Calculated properties

formula & space group & case & theory & remark & result \\
\hline
monoclinic ZrSnS$_{4}$ & P2/m & - & r²SCAN+rVV10 & doubtful: the gap is so narrow that the bands may be inverted & harmonic mean of the directional hole effective masses 0.643 m_0 \\
orthorhombic In$_{4}$AlP$_{5}$ & Imm2 & under 4 GPa pressure & AM05 & - & harmonic mean of the directional hole effective masses 0.207 m_0 \\
tetragonal SnZnO$_{2}$ & P4mm & - & PBE+D3(BJ) & - & harmonic mean of the directional hole effective masses 0.870 m_0 \\
orthorhombic WMo$_{3}$Te$_{8}$ & Pmm2 & - & rev-vdW-DF2 & doubtful & harmonic mean of the directional hole effective masses 1.526 m_0 \\
monoclinic Mo$_{2}$S$_{3}$Se & P2$_{1}$/m & ε_[010] = +1%, uniaxial & optB88-vdW & - & harmonic mean of the directional hole effective masses 0.749 m_0 \\
orthorhombic SnGeSe$_{2}$ & Pmn2$_{1}$ & - & rev-vdW-DF2 & - & harmonic mean of the directional hole effective masses 0.225 m_0 \\
monoclinic magnesium metasilicate (MgSiO$_{3}$) & Cm & under 5 GPa pressure & DFT (PBEsol) & doubtful & harmonic mean of the directional hole effective masses 1.582 m_0 \\
Sr4ZrTi3O12 & Pmmm & at 2 GPa & r2SCAN meta-GGA & - & harmonic mean of the directional hole effective masses 1.309 m_0 \\
Na6AsPO8 & P23 & at 5 GPa & RPBE & doubtful & harmonic mean of the directional hole effective masses 4.363 m_0 \\
cubic GeSiO$_{4}$ & F$\bar{4}$3m & - & DFT-LDA & doubtful & harmonic mean of the directional hole effective masses 1.905 m_0 \\
monoclinic InGa$_{2}$Al$_{3}$P$_{6}$ & Pm & biaxially strained by +1% in the (010) plane & DFT (PBEsol) & - & harmonic mean of the directional hole effective masses 0.306 m_0; strain energy 2.118 meV per atom; average in-plane stress (tensile positive) 1.665 GPa \\
CaCl2-type CaBr2 & Pnnm & -0.5% uniaxial strain along [010] & DFT (PBE) & doubtful & harmonic mean of the directional hole effective masses 0.903 m_0 \\